Calculated properties

compound; system; functional; smallest-magnitude principal value of the ¹⁴N hyperfine tensor [MHz]; intermediate-magnitude principal value of the ¹⁴N hyperfine tensor [MHz]; ¹⁴N hyperfine A-tensor eigenvalue with the largest absolute value [MHz]; core-polarization correction to the ¹⁴N Fermi-contact hyperfine coupling [MHz]
wurtzite aluminum nitride; Mg–Y defect pair (Mg(Al)–Y(Al)), charge 0, spin 1/2, about Cs symmetry, nucleus: N with 3 Al at 1.84 to 1.86 Å and 1 Mg at 1.98 Å, 3.09 Å from the atom with the most spin, mean of 2 alike; HSE06; -0.44; -0.46; 4.61; -1.55